DFT results

Q: What does r2SCAN+rVV10 give for rock salt Al0.75Sc0.25N with Ca on 2.08% of the cation sites and Si on 2.08% of the cation sites (stress-free, one quasi-random Al34Sc12SiCaN48 cell) (remark: this method missed its lab check)?
A: The relative energy with respect to the wurtzite phase is 182.2 meV per formula unit.